Computed values

When an O₄VW(100) slab (Cmmm) (6.6 Å thick film) is calculated with PET-OMat-S (machine-learned potential), the γ_surf is 1.50 J/m².
When Al₂AsGaInP₃ (Cm) is calculated with PW91, the direction-averaged hole mass mh (harmonic mean) is 0.206 m₀ and the enthalpy of mixing ΔH_mix from the Cm end members Ga₂Al₂P₃As and In₂Al₂P₃As is 3.203 meV atom⁻¹.